According to transition-state theory on rev-vdW-DF2//r²SCAN+rVV10 (no better than guessing on published processes), the initial uptake of (2,4-dimethylpentadienyl)(ethylcyclopentadienyl)ruthenium with no inhibitor on clean Ru(0001) vs. AlN(0001) with 75% of the surface Al atoms terminated by NH2 and 25% by NH3 (precursor at 10 Pa) (remark: this method missed its lab check on sticking probabilities; first steps on ideal surfaces, not a film's selectivity; this approach missed its lab check on selectivity; uptake on AlN may be too high; uptake on Ru(0001) may be too high) has a log10 of the Ru(0001)/AlN uptake rate ratio at 150 °C of 29.5, a log10 of the Ru(0001)/AlN uptake rate ratio at 250 °C of 24.9 and a log10 of the Ru(0001)/AlN uptake rate ratio at 350 °C of 21.7.